[r2SCAN+SOC] Mg3Pd2Ag3 [P-62m], (10-10) surface, 6.3 Å film (remark: doubtful: it includes the strain energy of another functional's geometry): surface energy = 1.26 J/m2
[GGA-PBEsol] trigonal RbLiTeCl6(11-20) surface [P312], 6.6 Å thick film: surface energy = 0.22 J/m2
[GGA-PBEsol] tetragonal ScNiAlN(101) surface [P4/nmm], 9.4 Å thick film: surface energy = 1.64 J/m2
[r²SCAN] tetragonal ScAgTe2(001) surface [P-421m], 13.7 Å thick film: surface energy = 0.32 J/m2
[SevenNet-0 (machine-learned potential)] FeRh2Al3 [P4/mmm], (101) surface, 8.3 Å film: surface energy = 2.45 J/m2
[HSE] tetragonal Cs2N3Br(100) surface [P4/mbm], 9.4 Å thick film: surface energy = 0.14 J/m2
[PET-MAD-S 1.6 (machine-learned potential)] tetragonal Ag5F4Br(100) surface [I4/m], 7.8 Å thick film (remark: doubtful: the cells may differ in a second way, such as a distortion that only some of them made, so their differences needn't come from the stated change): surface energy = 0.36 J/m2
[PET-OMAD-S (machine-learned potential)] tetragonal HfZrAg2(110) surface [P4mm], 12.1 Å thick film: surface energy = 1.65 J/m2
[GGA-PBEsol] hexagonal Sr2Ag3In6(10-10) surface [P-62m], 21.9 Å thick film: surface energy = 0.74 J/m2
[GGA-PBEsol] tetragonal PtPd3Ni4(100) surface [I4/mmm], 7.5 Å thick film: surface energy = 2.17 J/m2
[HSE] hexagonal ZnMoN2(11-20) surface [P63mc], 7.2 Å thick film (remark: doubtful: it includes the strain energy of another functional's geometry): surface energy = 2.64 J/m2
[revTPSS] orthorhombic K2Pd3Te4(001) surface [Fmmm], 13.5 Å thick film (remark: doubtful: it includes the strain energy of another functional's geometry): surface energy = 0.06 J/m2
[r²SCAN] orthorhombic TiCu2(010) surface [Cmcm], 4.5 Å thick film (remark: doubtful: it includes the strain energy of another functional's geometry): surface energy = 1.71 J/m2
[r²SCAN] rhombohedral CdHgO2(11-20) surface [R-3m], 7.0 Å thick film: surface energy = 0.56 J/m2
[HSE] AgCu6 [Immm], (010) surface, 7.0 Å film (remark: doubtful: it includes the strain energy of another functional's geometry): surface energy = 1.27 J/m2
[MACE-MPA-0 (machine-learned potential)] tetragonal V8Au(100) surface [I4/mmm], 13.3 Å thick film: surface energy = 2.58 J/m2
[GGA-PBEsol] monoclinic YAgSnTe3(100) surface [P21/m], 8.5 Å thick film: surface energy = 0.45 J/m2
[HSE] CoPtZn2 [Fm-3m], (110) surface, 10.4 Å film (remark: doubtful: it includes the strain energy of another functional's geometry): surface energy = -0.42 J/m2
[PET-OMat-S (machine-learned potential)] Ba2Mg6In [C2/m], (100) surface, 15.9 Å film: surface energy = 0.41 J/m2
[r²SCAN] monoclinic Hg3Zn2Te5(100) surface [C2], 20.0 Å thick film: surface energy = 0.41 J/m2
[DFT-LDA] tetragonal BaMgBiH(100) surface [P4/nmm], 4.7 Å thick film (remark: doubtful: it includes the strain energy of another functional's geometry): surface energy = 0.62 J/m2
[SevenNet-0 (machine-learned potential)] HfNbTi2C4 [Cm], (010) surface, 4.7 Å film: surface energy = 3.37 J/m2
[PET-OMAD-S (machine-learned potential)] tetragonal Ti3Ru4Al(100) surface [I4/mmm], 6.4 Å thick film: surface energy = 2.70 J/m2
[HSE] ZrTaCoSi2 [I-4m2], (100) surface, 5.7 Å film (remark: doubtful: it includes the strain energy of another functional's geometry): surface energy = 2.15 J/m2
[GGA-PBEsol] HgAsP [P3m1], (11-20) surface, 7.0 Å film: surface energy = 0.39 J/m2
[HSE] tetragonal Pu2Ni2Sn(100) surface [P4/mbm], 7.0 Å thick film (remark: not the ground state; doubtful: it includes the strain energy of another functional's geometry): surface energy = 1.18 J/m2
[HSE] monoclinic Ni3AgSn2Sb(010) surface [Cm], 6.2 Å thick film (remark: doubtful: it includes the strain energy of another functional's geometry): surface energy = 0.96 J/m2
[GGA-PBEsol] tetragonal NbMn4P2(100) surface [P42/mnm], 16.7 Å thick film (remark: doubtful): surface energy = 2.62 J/m2
[r²SCAN] SrZnSb2 [I4/mmm], (100) surface, 6.5 Å film: surface energy = 0.66 J/m2
[r²SCAN] hexagonal PtAs(10-10) surface [P63/mmc], 10.1 Å thick film: surface energy = 0.64 J/m2
[GGA-PBEsol] CeRuAsO [P4/nmm], (100) surface, 6.1 Å film: surface energy = 1.64 J/m2
[PET-OMat-S+D3(BJ) (machine-learned potential)] chalcopyrite CdSiSb2(110) surface, 4.5 Å thick film: surface energy = 0.53 J/m2